First-principles data

With r²SCAN on r²SCAN+rVV10 geometries, we obtain for a C atom (in a molecule with no bond to the surface; bonded to 3 H and N; one of 4 alike) of intact adsorbed Zr(NEtMe)4 on α-cristobalite SiO2(101) with 2.4 OSiMe3 and 2.4 OH per nm² (coverage 0.61 per nm²) (remark: one of several forms of this termination) a Bader effective charge of carbon in the ground state of 0.44 e, a final-state partial charge on C from Bader analysis, including the charge of the core hole of -0.74 e, a number of electrons gained by the adsorbate on core-hole formation from Bader analysis, which overestimates the charge transfer of 0.05 and a spread of the C 1s initial-state shifts across like atoms (highest minus lowest) of 0.45 eV.
Calculations on a C atom (bonded to 3 H and C; one of 3 alike) of intact adsorbed GaEt3 on clean GaAs(110) (coverage 0.74 per nm²) with r²SCAN on r²SCAN+rVV10 geometries (remark: at best metastable, as a reacted form is lower) yield a Bader effective charge of carbon in the ground state of -0.01 e, a final-state partial charge on C from Bader analysis, including the charge of the core hole of -1.14 e, a number of electrons gained by the adsorbate on core-hole formation from Bader analysis, which overestimates the charge transfer of 0.16 and a spread of the C 1s initial-state shifts across like atoms (highest minus lowest) of 0.15 eV.
With r²SCAN on r²SCAN+rVV10 geometries, we obtain for a C atom (bonded to 3 H and Si; one of 2 alike) of intact adsorbed SiMe2(NMe2)2 on clean (001) face of HfO<sub>2</sub> in the monoclinic phase (coverage 0.95 per nm²) (remark: the surface is metastable, as it has a lower form; a bond of the surface opens) a Bader effective charge of carbon in the ground state of -0.78 e, a final-state partial charge on C from Bader analysis, including the charge of the core hole of -1.41 e, a number of electrons gained by the adsorbate on core-hole formation from Bader analysis, which overestimates the charge transfer of 0.09 and a spread of the C 1s initial-state shifts across like atoms (highest minus lowest) of 0.18 eV.
With r²SCAN on r²SCAN+rVV10 geometries, we obtain for a C atom (bonded to O and Co; one of 2 alike) of intact adsorbed CoCp(CO)2 on Ge(100)-p(2×2) (clean, buckled dimers) (coverage 0.78 per nm²) a Bader effective charge of carbon in the ground state of 1.01 e.
Calculations on a C atom (bonded to 3 H and N; C-N 1.47 Å; one of 3 alike) of intact adsorbed W(NtBu)2(NMe2)2 on pristine (001) facet of C54-type TiSi<sub>2</sub> (coverage 0.64 per nm²) with r²SCAN on r²SCAN+rVV10 geometries (remark: the thin slab distorts; the surface is metastable, as it has a lower form; partly dissociated, with a bond stretched by over 18%; a bond of the surface opens) yield a Bader effective charge of carbon in the ground state of 0.31 e, a final-state partial charge on C from Bader analysis, including the charge of the core hole of -0.80 e, a number of electrons gained by the adsorbate on core-hole formation from Bader analysis, which overestimates the charge transfer of 0.54 and a spread of the C 1s initial-state shifts across like atoms (highest minus lowest) of 0.08 eV.
With r²SCAN on r²SCAN+rVV10 geometries, we obtain for a C atom (in C6O5W; bonded to O and W, and to N of the surface) of reacted W(CO)6 (split into C6O5W (on Al and N) and O (on Al)) on clean AlN(10-10) (coverage 1.08 per nm²) (remark: other products may be lower; less sure, as electrons probably drifted into a level that the hole pulls down) a final-state partial charge on C from Bader analysis, including the charge of the core hole of 0.09 e and a number of electrons gained by the adsorbate on core-hole formation from Bader analysis, which overestimates the charge transfer of 0.85.
With r2SCAN, we obtain for a C interstitial (C<sub>i</sub>) in trigonal V<sub>2</sub>N (space group #162) (another low site, C takes a site of N and pushes that atom out, C next to 6 V, host N displaced off the lattice sites, 0.01 Å from the nearest ideal N site) a partial charge on carbon from Bader analysis of -1.89 e and a QTAIM atomic basin volume of C of 10.6 Å³.
With r2SCAN, we obtain for one additional C atom incorporated in an amorphous W<sub>64</sub>B<sub>20</sub>N<sub>16</sub> matrix (in one cell, at the highest saddle of the easiest endless path, with nearby atoms W 1.95, W 1.97, W 2.04, W 2.48 Å away) (remark: a learned potential made the glass) an AIM charge of C of -1.25 e, an approximate V̄_C per atom of 10.1 Å³ and a max. host atom displacement (W moves most) of 0.74 Å.
Calculations on one additional C atom incorporated in an amorphous Ru<sub>80</sub>P<sub>20</sub> matrix (in one cell, at the most stable site, with nearby atoms Ru 2.06, Ru 2.07, Ru 2.07, Ru 2.11, Ru 2.19, Ru 2.20 Å away) with r2SCAN (remark: a learned potential made the glass) yield an AIM charge of C of -0.73 e, an approximate V̄_C per atom of 5.9 Å³ and a max. host atom displacement (Ru moves most) of 0.46 Å.
Calculations on a C atom (in C2H3O2; bonded to 2 O and C, and to C of the surface) of reacted acetic acid (split into C2H3O2 (on C) and H (on C)) on bare diamond(100), with symmetric dimers (2×1) (coverage 0.99 per nm²) with r²SCAN on r²SCAN+rVV10 geometries (remark: other products may be lower) yield a Bader effective charge of carbon in the ground state of 0.86 e, a final-state partial charge on C from Bader analysis, including the charge of the core hole of -0.13 e and a number of electrons gained by the adsorbate on core-hole formation from Bader analysis, which overestimates the charge transfer of 0.71.
With r²SCAN on r²SCAN+rVV10 geometries, we obtain for a C atom (in C5HF6O2; bonded to H and 2 C, and to 2 Ta of the surface) of reacted hexafluoroacetylacetone (enol) (split into C5HF6O2 (on Ta) and H (on Ta)) on bare θ-TaN(0001), ending in Ta (coverage 1.12 per nm²) (remark: the surface is metastable, as it has a lower form; other products may be lower) a Bader effective charge of carbon in the ground state of -0.38 e, a final-state partial charge on C from Bader analysis, including the charge of the core hole of -1.18 e and a number of electrons gained by the adsorbate on core-hole formation from Bader analysis, which overestimates the charge transfer of 0.73.
With r²SCAN on r²SCAN+rVV10 geometries, we obtain for a C atom (bonded to O and Mo, and to N of the surface; one of 2 alike) of intact adsorbed Mo(CO)6 on pristine β-Si<sub>3</sub>N<sub>4</sub>(0001) (coverage 0.67 per nm²) (remark: the surface is metastable, as it has a lower form; at best metastable, as a reacted form is lower) a Bader effective charge of carbon in the ground state of 0.94 e and a spread of the C 1s initial-state shifts across like atoms (highest minus lowest) of 0.07 eV.
With r²SCAN on r²SCAN+rVV10 geometries, we obtain for a C atom (in C2H6N; bonded to 3 H and N; one of 2 alike) of the adsorbed product of the step Sn(NMe2)4 → Sn(NMe2)3* + NMe2* on bare TiN(100) (coverage 0.86 per nm²) (remark: the product may have lower forms) a Bader effective charge of carbon in the ground state of 0.38 e.
With r²SCAN on r²SCAN+rVV10 geometries, we obtain for a C atom (in C12H10Co2O6; bonded to 2 C and 2 Co) of reacted dicobalt hexacarbonyl tert-butylacetylene (rearranged) on clean Al(111) surface (coverage 0.91 per nm²) (remark: other products may be lower) a Bader effective charge of carbon in the ground state of -0.19 e.
With r²SCAN on r²SCAN+rVV10 geometries, we obtain for a C atom (bonded to H and 2 C; one of 3 alike) of intact adsorbed pyridine on clean InP(110) (coverage 0.68 per nm²) (remark: less sure, as electrons probably drifted into a level that the hole pulls down) a final-state partial charge on C from Bader analysis, including the charge of the core hole of -1.25 e and a number of electrons gained by the adsorbate on core-hole formation from Bader analysis, which overestimates the charge transfer of 0.30.
Calculations on a C atom (bonded to 3 H and Si; one of 3 alike) of intact adsorbed SiMe3(OH) on clean Cu(111) surface (coverage 1.14 per nm²) with r²SCAN on r²SCAN+rVV10 geometries (remark: the hole is probably overscreened in this small cell) yield a final-state partial charge on C from Bader analysis, including the charge of the core hole of -1.45 e and a number of electrons gained by the adsorbate on core-hole formation from Bader analysis, which overestimates the charge transfer of 0.31.
With r2SCAN, we obtain for the bound C–vacancy pair, with the vacancy on the Ru site, in tetragonal RuO<sub>2</sub> (space group #136) (C next to 3 O) (remark: run without spin, though r2SCAN would give the crystal moments) a partial charge on carbon from Bader analysis of 2.31 e and a QTAIM atomic basin volume of C of 2.9 Å³.
With r²SCAN on r²SCAN+rVV10 geometries, we obtain for a C atom (bonded to 2 H, O and C) of intact adsorbed EtOH on bare Si(111), with adatoms and rest atoms (2×2) (coverage 0.65 per nm²) (remark: the real surface's full reconstruction is left out; less sure, as electrons probably drifted into a level that the hole pulls down) a final-state partial charge on C from Bader analysis, including the charge of the core hole of -0.66 e and a number of electrons gained by the adsorbate on core-hole formation from Bader analysis, which overestimates the charge transfer of 0.27.
With r²SCAN on r²SCAN+rVV10 geometries, we obtain for a C atom (bonded to H and 2 C, and to La of the surface) of intact adsorbed hexafluoroacetylacetone (enol) on bare hexagonal La2O3(0001) (coverage 0.83 per nm²) (remark: a little less sure, as it converged slowly) a final-state partial charge on C from Bader analysis, including the charge of the core hole of -1.23 e and a number of electrons gained by the adsorbate on core-hole formation from Bader analysis, which overestimates the charge transfer of 0.22.
With r²SCAN on r²SCAN+rVV10 geometries, we obtain for a C atom (in C11H19O2; bonded to O and 2 C; one of 2 alike) of reacted 2,2,6,6-tetramethyl-3,5-heptanedione (enol) (split into C11H19O2 (on Zr) and H (on O)) on hydroxylated monoclinic ZrO2(-111), with 4.5 bridging OH per nm² (coverage 0.56 per nm²) (remark: other products may be lower; less sure, as electrons probably drifted into a level that the hole pulls down) a final-state partial charge on C from Bader analysis, including the charge of the core hole of -0.38 e and a number of electrons gained by the adsorbate on core-hole formation from Bader analysis, which overestimates the charge transfer of 0.19.
With r²SCAN on r²SCAN+rVV10 geometries, we obtain for a C atom (in C8H26N4Sn; bonded to 3 H and N; one of 8 alike) of reacted Sn(NMe2)4 (turned into C8H26N4Sn (with H2 from the slab, on Ge)) on Si0.5Ge0.5(100), with OH on each dimer's Si and H on its Ge, on alternate sides of the row (coverage 0.82 per nm²) (remark: one random arrangement of the alloy; other products may be lower) a Bader effective charge of carbon in the ground state of 0.30 e, a final-state partial charge on C from Bader analysis, including the charge of the core hole of -0.81 e, a number of electrons gained by the adsorbate on core-hole formation from Bader analysis, which overestimates the charge transfer of 0.18 and a spread of the C 1s initial-state shifts across like atoms (highest minus lowest) of 0.63 eV.
Calculations on a C atom (bonded to 3 H and C) of intact adsorbed Si(nPr)(OMe)3 on bare Ru(0001) (coverage 0.63 per nm²) with r²SCAN on r²SCAN+rVV10 geometries yield a Bader effective charge of carbon in the ground state of 0.00 e, a final-state partial charge on C from Bader analysis, including the charge of the core hole of -1.11 e and a number of electrons gained by the adsorbate on core-hole formation from Bader analysis, which overestimates the charge transfer of 0.30.
With r2SCAN, we obtain for one additional C atom incorporated in an amorphous WN matrix (in one cell, at the most stable site, with nearby atoms W 2.05, W 2.07, W 2.09, W 2.16, W 2.22 Å away) (remark: a most stable site has a host atom moved to another place, and a lower one may have been missed; a learned potential made the glass) an AIM charge of C of -1.53 e, an approximate V̄_C per atom of 3.8 Å³ and a max. host atom displacement (N moves most) of 2.93 Å.